First-principles data

We ran optB88-vdW//rev-vdW-DF2 on NHNH on N/Ti-terminated TiN(100) (remark: the same calculation in rev-vdW-DF2 missed its lab check on binding energies) and found that its adsorption Gibbs free energy ΔG$_{ads}$(T, p) at T = 200 °C and p = 10 Pa, harmonic approximation is -0.84 eV, its adsorption Gibbs free energy ΔG$_{ads}$(T, p) at T = 300 °C and p = 10 Pa, harmonic approximation is -0.58 eV and its adsorption Gibbs free energy ΔG$_{ads}$(T, p) at T = 400 °C and p = 10 Pa, harmonic approximation is -0.33 eV.
We ran HSE06 on a Ga vacancy defect (Vac$_\text{Ga}$) in monoclinic gallium(III) oxide (charge -2, spin 1/2, on the Ga site with 4 O at a mean 1.84 Å, about Cs symmetry, nucleus: Ga with 4 O at 1.83 to 1.87 Å, 4.29 Å from the atom with the most spin) (remark: the state is in doubt; the isotropic part lacks core polarization) and found that its gallium-69 contact hyperfine constant is -4.13 MHz and its b(⁶⁹Ga) (axial hf term, A∥ = a + 2b) is 0.37 MHz.
When S incorporated on the Si sublattice (S$_\text{Si}$) in zinc-blende SiGe (alloy with ordered site occupancy, spin-only moment 1 μ_B at charge state +1, 0 μ_B at charge state 0) is calculated with r2SCAN (remark: from an extrapolated curve; such barriers missed their lab check, and real ones can be far lower), the classical e⁻ capture barrier (CCD curve crossing, q$_{initial}$ = +1) is 0.93 eV.
We ran RPBE//rev-vdW-DF2 on dissociation of adsorbed TiI₃ into TiI₂* and I* on Si-terminated C54 TiSi₂(111) (remark: this method puts whole depositions too far uphill) and found that its reaction energy at infinite separation of the adsorbed species is -0.16 eV.